First-principles data

As-doped ZnO (P63mc, 2.78% of Zn sites substituted, 1.2×10²¹ cm⁻³) (dopants neutral and periodically arranged, cell fixed at undoped r2SCAN, Wyckoff site symmetry m, no SOC) was studied in HSE06 on r2SCAN geometries (remark: not checked against measurements; another form is close in energy, and other methods may prefer it), where its Fermi energy measured from the bottom of the conduction band for rigid filling of the undoped host bands with as many electrons equals 1.175 eV and its rigid-band DOS at EF of the host at the same n-type carrier concentration equals 1.9e+21 per eV per cm³.
Within HSE06 on r2SCAN geometries, V-doped ZnO (P63mc, 6.25% of Zn sites substituted, 2.6×10²¹ cm⁻³) (neutral dopants on a regular lattice, r2SCAN cell of the dopant-free crystal, SOC off) (remark: not checked against measurements) is found to have a penetration of the Fermi level into the conduction band of the impurity-free host with as many electrons in a uniform positive background of 1.854 eV.
SrTiO₃ in the cubic Pm-3m structure with 3.7% of the Sr atoms replaced by Y (6.2×10²⁰ cm⁻³) (neutral dopants on a regular lattice, r2SCAN cell of the dopant-free crystal, SOC off) was studied in DFT (r2SCAN) (remark: not checked against measurements; forms that distort the whole host were lower), where its penetration of the Fermi level into the conduction band of the impurity-free host with as many electrons in a uniform positive background equals 0.112 eV.
Within TASK on r2SCAN geometries, α-Ga2O3 (R-3c) with Si on 1.56% of the Ga sites (6.5×10²⁰ cm⁻³) (periodic array of neutral dopants, at the undoped r2SCAN lattice, no spin-orbit coupling) (remark: not checked against measurements) is found to have a penetration of the Fermi level into the conduction band of the impurity-free host with as many electrons in a uniform positive background of 0.825 eV.
cubic SrTiO₃ (Pm-3m) doped with Nb on 12.5% of the Ti sites (2.1×10²¹ cm⁻³) (neutral dopants on a regular lattice, r2SCAN cell of the dopant-free crystal, SOC off) was studied in HSE06 on r2SCAN geometries (remark: not checked against measurements; forms that distort the whole host were lower), where its penetration of the Fermi level into the conduction band of the impurity-free host with as many electrons in a uniform positive background equals 0.262 eV.
Within DFT (r2SCAN), MgZnO₂ (space group 26, Pmc2₁) with an Mo concentration of 6.6×10²⁰ cm⁻³ on Mg sites (3.12% of them) (ordered alloy, periodic array of neutral dopants, at the undoped r2SCAN lattice, site symmetry 1, no spin-orbit coupling) (remark: not checked against measurements; another form is close in energy, and other methods may prefer it) is found to have a penetration of the Fermi level into the conduction band of the impurity-free host with as many electrons in a uniform positive background of 0.754 eV.
Br-doped wurtzite CdS (P6₃mc) with 6.25% of the S sites replaced by Br (1.2×10²¹ cm⁻³) (periodically repeated neutral impurity, at the pure host's r2SCAN+rVV10 lattice constants, SOC not included) was studied in LAK on r2SCAN geometries (remark: not checked against measurements), where its Fermi level relative to the conduction band minimum equals 1.259 eV.
bulk AlP (F-43m) in which 3.12% of the phosphorus sites are occupied by selenium (impurity density 7.6×10²⁰ cm⁻³) (neutral dopants on a regular lattice, r2SCAN cell of the dopant-free crystal, SOC off) was studied in HSE06 on r2SCAN geometries (remark: not checked against measurements), where its penetration of the Fermi level into the conduction band of the impurity-free host with as many electrons in a uniform positive background equals 0.369 eV.
heavily tellurium-doped AlSb (F-43m, 1.1×10²¹ dopant atoms/cm³ on 6.25% of the antimony sites) (periodically repeated neutral impurity, at the pure host's r2SCAN+rVV10 lattice constants, SOC not included) was studied in DFT (r2SCAN) (remark: not checked against measurements), where its Fermi energy measured from the bottom of the conduction band for rigid filling of the undoped host bands with as many electrons equals 0.271 eV and its rigid-band DOS at EF of the host at the same n-type carrier concentration equals 7.4e+21 per eV per cm³.
Y-doped InGaZnO₄ (R3m, 6.25% of Zn sites, 7.7×10²⁰ cm⁻³) (host crystal with unmixed Ga and Zn layers at its undoped r2SCAN lattice constants, regularly spaced neutral dopants, without spin-orbit effects) was studied in DFT (r2SCAN) (remark: not checked against measurements), where its penetration of the Fermi level into the conduction band of the impurity-free host with as many electrons in a uniform positive background equals 1.003 eV.
α-phase Ga₂O₃ (R-3c) where Ti occupies 1.56% of the Ga sites, dopant density 6.5 × 10²⁰ cm⁻³ (dopants neutral and periodically arranged, cell fixed at undoped r2SCAN, Wyckoff site symmetry 1, no SOC) was studied in DFT (r2SCAN) (remark: not checked against measurements; another form is close in energy, and other methods may prefer it; dopant states pin the Fermi level, so the carrier count is an estimate), where its Fermi energy measured from the bottom of the conduction band for rigid filling of the undoped host bands with as many electrons equals 0.253 eV and its rigid-band DOS at EF of the host at the same n-type carrier concentration equals 5e+20 per eV per cm³.
Within DFT (r2SCAN), Ga_Mg-doped MgZnO₂ (Pmc21) at 12.5% site fraction, 2.6×10²¹ Ga/cm³ (ordered-alloy model without spin-orbit coupling, periodic arrangement of neutral dopant atoms, undoped bulk r2SCAN cell dimensions) (remark: not checked against measurements) is found to have a Fermi level relative to the conduction band minimum of 1.559 eV.
Nb-doped InGaZnO₄ (R3m, 4% of Ga sites, 4.9×10²⁰ cm⁻³) (non-SOC calculation, crystal with distinct Ga and Zn layers, ordered array of charge-neutral dopants, local symmetry Cs, undoped lattice constants from r2SCAN) was studied in DFT (r2SCAN) (remark: not checked against measurements), where its Fermi energy measured from the bottom of the conduction band for rigid filling of the undoped host bands with as many electrons equals 1.135 eV and its rigid-band DOS at EF of the host at the same n-type carrier concentration equals 1.7e+21 per eV per cm³.
Cl-doped wurtzite CdSe (P6₃mc) with Cl on 1.39% of the Se sites (2.4×10²⁰ cm⁻³) (periodically repeated neutral impurity, at the pure host's r2SCAN+rVV10 lattice constants, SOC not included) was studied in DFT (r2SCAN) (remark: not checked against measurements), where its Fermi energy measured from the bottom of the conduction band for rigid filling of the undoped host bands with as many electrons equals 0.813 eV and its rigid-band DOS at EF of the host at the same n-type carrier concentration equals 6.7e+20 per eV per cm³.
bulk BP (F-43m) in which 1.56% of the phosphorus sites are occupied by selenium (impurity density 6.7×10²⁰ cm⁻³) (neutral dopants on a regular lattice, r2SCAN cell of the dopant-free crystal, SOC off) was studied in TASK on r2SCAN geometries (remark: not checked against measurements), where its penetration of the Fermi level into the conduction band of the impurity-free host with as many electrons in a uniform positive background equals 0.199 eV.
Within DFT (r2SCAN), Cl-substituted In₂O₃ (Ia-3, 1.04% of O atoms replaced, dopant density 4.8×10²⁰ cm⁻³) (neutral dopants on a regular lattice, r2SCAN cell of the dopant-free crystal, SOC off) (remark: not checked against measurements) is found to have a Fermi level relative to the conduction band minimum of 0.842 eV.
B-doped InGaZnO₄ (R3m, 6.25% of Zn sites, 7.7×10²⁰ cm⁻³) (non-SOC calculation, crystal with distinct Ga and Zn layers, ordered array of charge-neutral dopants, local symmetry Cs, undoped lattice constants from r2SCAN) was studied in TASK on r2SCAN geometries (remark: not checked against measurements; another form is close in energy, and other methods may prefer it), where its Fermi level relative to the conduction band minimum equals 0.913 eV.
InAlP₂ (P-4m2) with 6.25% of the P sites occupied by Te (1.4×10²¹ cm⁻³) (ordered-alloy model without spin-orbit coupling, periodic arrangement of neutral dopant atoms, undoped bulk r2SCAN cell dimensions) was studied in HSE06 on r2SCAN geometries (remark: not checked against measurements; the sampled k-points may miss some valleys), where its Fermi level relative to the conduction band minimum equals 0.431 eV.
Within LAK on r2SCAN geometries, Zn₂SnO₄ (P₄₁₂₂) with 25% Sb substitution for Sn (3.1×10²¹ cm⁻³) (neutral dopants on a regular lattice, r2SCAN cell of the dopant-free crystal, SOC off) (remark: not checked against measurements) is found to have a penetration of the Fermi level into the conduction band of the impurity-free host with as many electrons in a uniform positive background of 1.916 eV.
bulk AlP (F-43m) in which 3.12% of the aluminum sites are occupied by silicon (impurity density 7.6×10²⁰ cm⁻³) (neutral dopants on a regular lattice, r2SCAN cell of the dopant-free crystal, SOC off) was studied in LAK on r2SCAN geometries (remark: not checked against measurements), where its Fermi level relative to the conduction band minimum equals 0.289 eV.
Ge-doped InGaZnO₄ (R3m, 4% of Ga sites, 4.9×10²⁰ cm⁻³) (host crystal with unmixed Ga and Zn layers at its undoped r2SCAN lattice constants, regularly spaced neutral dopants, without spin-orbit effects) was studied in DFT (r2SCAN) (remark: not checked against measurements), where its Fermi level relative to the conduction band minimum equals 0.789 eV.
Within HSE06 on r2SCAN geometries, InGaZnO4 (R3m) with Te on 11.1% of the In sites (1.4×10²¹ cm⁻³) (crystal with Ga and Zn in separate layers, periodic array of neutral dopants, at the undoped r2SCAN lattice, site symmetry m, no spin-orbit coupling) (remark: not checked against measurements; another form is close in energy, and other methods may prefer it) is found to have a Fermi energy measured from the bottom of the conduction band for rigid filling of the undoped host bands with as many electrons of 1.329 eV and a rigid-band DOS at EF of the host at the same n-type carrier concentration of 2e+21 per eV per cm³.
bulk GaP (F-43m) in which 3.12% of the phosphorus sites are occupied by tellurium (impurity density 7.7×10²⁰ cm⁻³) (neutral dopants on a regular lattice, r2SCAN cell of the dopant-free crystal, SOC off) was studied in LAK on r2SCAN geometries (remark: not checked against measurements; the sampled k-points may miss some valleys), where its penetration of the Fermi level into the conduction band of the impurity-free host with as many electrons in a uniform positive background equals 0.211 eV.
β-Ga₂O₃:Re (C2/m) with [Re] = 1.6×10²¹ cm⁻³ (4.17% of the Ga sites) (ordered array of neutral impurities, 6 nearest-neighbor O, pure host's r2SCAN lattice, local symmetry Cs, spin-orbit coupling neglected) was studied in TASK on r2SCAN geometries (remark: not checked against measurements; dopant states pin the Fermi level, so the carrier count is an estimate), where its Fermi energy measured from the bottom of the conduction band for rigid filling of the undoped host bands with as many electrons equals 0.158 eV and its rigid-band DOS at EF of the host at the same n-type carrier concentration equals 4.7e+20 per eV per cm³.
Within LAK on r2SCAN geometries, I-substituted In₂O₃ (Ia-3, 1.04% of O atoms replaced, dopant density 4.8×10²⁰ cm⁻³) (neutral dopants on a regular lattice, r2SCAN cell of the dopant-free crystal, SOC off) (remark: not checked against measurements) is found to have a penetration of the Fermi level into the conduction band of the impurity-free host with as many electrons in a uniform positive background of 0.814 eV.
Within TASK on r2SCAN geometries, Si-doped α-Ga₂O₃ (R-3c) with 3.12% of the Ga sites substituted (1.3×10²¹ cm⁻³) (neutral dopants on a regular lattice, r2SCAN cell of the dopant-free crystal, SOC off) (remark: not checked against measurements) is found to have a penetration of the Fermi level into the conduction band of the impurity-free host with as many electrons in a uniform positive background of 1.214 eV.
GaP (F-43m) with S on 6.25% of the P sites (1.5×10²¹ cm⁻³) (periodic array of neutral dopants, at the undoped r2SCAN lattice, no spin-orbit coupling) was studied in DFT (r2SCAN) (remark: not checked against measurements), where its Fermi energy measured from the bottom of the conduction band for rigid filling of the undoped host bands with as many electrons equals 0.309 eV and its rigid-band DOS at EF of the host at the same n-type carrier concentration equals 9.7e+21 per eV per cm³.
Within HSE06 on r2SCAN geometries, GaAlAs2 (P-4m2) with Si on 12.5% of the Ga sites (1.4×10²¹ cm⁻³) (ordered alloy, periodic array of neutral dopants, at the undoped r2SCAN lattice, no spin-orbit coupling) (remark: not checked against measurements) is found to have a Fermi energy measured from the bottom of the conduction band for rigid filling of the undoped host bands with as many electrons of 0.515 eV and a rigid-band DOS at EF of the host at the same n-type carrier concentration of 7e+21 per eV per cm³.
GaAlAs2 (P-4m2) with S on 1.56% of the As sites (3.4×10²⁰ cm⁻³) (ordered alloy, periodic array of neutral dopants, at the undoped r2SCAN lattice, no spin-orbit coupling) was studied in DFT (r2SCAN) (remark: not checked against measurements), where its Fermi energy measured from the bottom of the conduction band for rigid filling of the undoped host bands with as many electrons equals 0.357 eV and its rigid-band DOS at EF of the host at the same n-type carrier concentration equals 3.3e+21 per eV per cm³.
Ta-doped α-Ga₂O₃ (R-3c) with 3.12% of the Ga sites substituted (1.3×10²¹ cm⁻³) (dopants neutral and periodically arranged, cell fixed at undoped r2SCAN, Wyckoff site symmetry 1, no SOC) was studied in LAK on r2SCAN geometries (remark: not checked against measurements; another form is close in energy, and other methods may prefer it), where its Fermi energy measured from the bottom of the conduction band for rigid filling of the undoped host bands with as many electrons equals 1.258 eV and its rigid-band DOS at EF of the host at the same n-type carrier concentration equals 2e+21 per eV per cm³.
GaP (F-43m) with S on 1.56% of the P sites (3.9×10²⁰ cm⁻³) (periodic array of neutral dopants, at the undoped r2SCAN lattice, no spin-orbit coupling) was studied in LAK on r2SCAN geometries (remark: not checked against measurements), where its Fermi energy measured from the bottom of the conduction band for rigid filling of the undoped host bands with as many electrons equals 0.138 eV and its rigid-band DOS at EF of the host at the same n-type carrier concentration equals 4.5e+21 per eV per cm³.
Within LAK on r2SCAN geometries, Ce_Zn-doped MgZnO₂ (Pmc21) at 12.5% site fraction, 2.6×10²¹ Ce/cm³ (ordered-alloy model without spin-orbit coupling, periodic arrangement of neutral dopant atoms, undoped bulk r2SCAN cell dimensions) (remark: not checked against measurements) is found to have a penetration of the Fermi level into the conduction band of the impurity-free host with as many electrons in a uniform positive background of 1.561 eV.